When the point defect P_Si in ordered Ge0.8Si0.2 [I-4m2] (1/6 substitution) is calculated with DFT (r2SCAN), the substitutional energy is 0.7 eV. We ran DFT (PBE) on C substituting for N (next to 3 Sn and 1 Zr) in Zr3Sn3N8 [R-3m] (1 in 16) and found that its substitutional energy is 3.2 eV. When the point defect Cr_Fe (site 1 of 2) in NiFe [Cmmm] (1/18 substitution) is calculated with DFT (PBE) (remark: doubtful), the substitutional energy is 0.2 eV. When the point defect Sb_Sn in ordered Ge0.5SiSn0.5C [I-4m2] (1/5 substitution) is calculated with DFT-LDA, the substitutional energy is 1.4 eV.